Computed values

Within HSE06, an O atom (bonded to 3 Ga at 1.83 to 1.93 Å; 6.1 Å into the amorphous InGa3Zn2O8 from the interface) in a stack of amorphous Al2O3 on amorphous InGa3Zn2O8 (remark: one small model of the interface) is found to have a ground-state intrinsic atomic orbital (IAO) charge on the oxygen atom of -0.76 e.
H2 adsorbed on Mo(110) + (2×1)-O(3-fold hollow) at θ = 1/2 (lateral cell area: 1.12 nm²) was studied in r2SCAN+rVV10 (remark: not checked against measurements), where its E_ads of the molecule (negative = bound) equals -0.11 eV.
Within harmonic transition-state theory on r2SCAN+rVV10//rev-vdW-DF2, CO_ad → C_ad + O_ad on Co/Si-terminated CoSi(100) (remark: the same calculation in rev-vdW-DF2 missed its lab check on barriers; the energy of spin polarization is rev-vdW-DF2's; the slab's lower magnetic state isn't used) is found to have a lg(k_fwd/s⁻¹) at 200 °C of -17.6, a lg(k_fwd/s⁻¹) at 300 °C of -12.5, a lg(k_fwd/s⁻¹) at 400 °C of -8.9 and a log10 of the reactive uptake coefficient per gas-surface collision at T = 300 °C of -9.0.
the reaction SiCl* + H* → HCl* + Si* on Si-terminated TiSi(210) (axes b < c < a) was studied in RPBE//rev-vdW-DF2 (remark: not checked against measurements), where its Δ_rE for separately adsorbed species equals 0.80 eV.
Within r2SCAN with a full core hole, an O atom (neighbours Ga at 1.88 Å (which has 4 O), Ga at 1.93 Å (5 O), Zn at 1.93 Å (4 O)) in In-Ga-Zn oxide (amorphous, 1:3:2 metal atomic ratio) (pristine structure from quench run 1, 1 eV line broadening, absolute energy scale set by the measured peak of ZnO) (remark: such values missed their lab check; a learned potential made the glass) is found to have an oxygen K-edge photoabsorption onset (defined by σ reaching 0.25 Mb) of 532.75 eV, a centre of gravity of the oxygen K-edge X-ray absorption spectrum over 528–548 eV of 538.69 eV and an oxygen K-shell absorption peak energy E_p (only peak) of 534.5 eV.
Within r2SCAN, an In atom (neighbours O at 2.12, 2.15, 2.17 and 2.26 Å; H at 1.85 Å; nearest metal Zn at 3.14 Å; 1.85 Å from the defect) at an O vacancy holding two H (charge 0; as two H on metals; the missing O was bonded to 1 In, 1 Ga and 1 Zn; nearest metals Zn at 1.9 Å, Ga at 1.9 Å, In at 2.3 Å, Zn at 3.4 Å and Zn at 3.5 Å) in In-Ga-Zn oxide (amorphous, 5:1:6 metal atomic ratio) (remark: such values missed their lab check, which had only other elements; a learned potential made the glass) is found to have a nuclear quadrupole interaction constant C_Q(¹¹⁵In) of -172 MHz and an electric-field-gradient (EFG) asymmetry η of 0.67.
Within ωB97M-V/C-PCM//B3LYP-D4, NH3-assisted hydrolysis of the Si–F bond in Si(OSiH3)3–F (a cluster model of fluorinated SiO2) in aqueous solution (1 M etchant, 3 more waters treated explicitly, associative channel) (remark: this method missed its lab check) is found to have a maximum Gibbs energy rise from the reactants or any minimum to a later transition state at 25 °C of 51.7 kJ mol⁻¹ and a log10 of the Eyring rate constant per bond (s⁻¹) at 25 °C and 1 M etchant of 3.7.
dissociative electron capture by gaseous MoCl(CO)4 to give Mo(CO)4 + Cl⁻ was studied in ωB97M-V//ωB97X-D3(BJ) (remark: not checked against measurements), where its minimum energy thermochemically required for the reaction at 0 K equals -0.32 eV.
Within RPBE//rev-vdW-DF2, *SiF2I → *SiFI + *F on NbSi2(10-12) (Si-terminated) (remark: not checked against measurements) is found to have a Δ_rE for separately adsorbed species of 0.39 eV.
The reaction SiCl4 → SiCl3* + Cl* on bare Si0.5Ge0.5(100), with buckled dimers (p(2×2)) (1.22 nm² cell, gas at 10 Pa) was studied in transition-state theory on optB88-vdW//r2SCAN+rVV10 (remark: r2SCAN+rVV10 missed its lab check on sticking probabilities; a by-product's leaving isn't counted; a lower path may exist; one random arrangement of the alloy; the saddle covers only part of the step; with estimated vibrations), where its log₁₀ of the net reaction rate per surface site (s⁻¹) at 150 °C, side reactions ignored equals 1.1, its log₁₀ of the net reaction rate per surface site (s⁻¹) at 250 °C, side reactions ignored equals 1.1, its log₁₀ of the net reaction rate per surface site (s⁻¹) at 350 °C, side reactions ignored equals 1.1 and its log₁₀ of the net reaction rate per surface site (s⁻¹) at 450 °C, side reactions ignored equals 0.7.
the gas-phase reaction MoCp2H2 + NH3 → MoCpH2(NH2) + CpH was studied in r2SCAN-D4//PBE0-D3(BJ) (remark: not checked against measurements; a ground state's spin is unsure), where its 298 K reaction enthalpy equals 206.4 kJ mol⁻¹.
Within RPBE, Pd–Si vacancy pair in Pd2Si (space group #189) (remark: not checked against measurements; may depend on the cell's size; the crystal distorts easily, so it may depend on the cell) is found to have a binding energy of the complex (Si vacancy and Pd vacancy, > 0 is attractive) of 0.12 eV.